* silylated SiO2 (α-cristobalite, (101) face) with 2.4 –OSi(CH₃)₃ and 2.4 residual OH per nm², surface C atom (bonded to 3 H, and to C of the adsorbate; 1.2 Å below the adsorbate-free surface's top heavy atom) beside reacted butanal (turned into C5H11O (with CH3 from the slab, on Si)), at a coverage of 0.61/nm²: PBEsol ΔSCF on r2SCAN+rVV10 geometries (remark: its lab check passed, but had no case like this; one of several forms of this termination; other products may be lower) C 1s XPS binding energy referred to the vacuum level of the surface before adsorption and calibrated to a single measured peak 289.19 eV
* bare Ru(0001), C atom (in C2H5; bonded to 2 H and C, and to 3 Ru of the surface) of reacted GaEt3 (split into C2H5Ga (on Ru) and 2 × C2H5 (on Ru)), coverage 0.99 per nm²: r2SCAN ΔSCF on r2SCAN+rVV10 geometries (remark: its lab check passed, but had no case like this; other products may be lower) binding energy of the C 1s photoemission line (zero at the Fermi level, calibrated using one measured line) 284.46 eV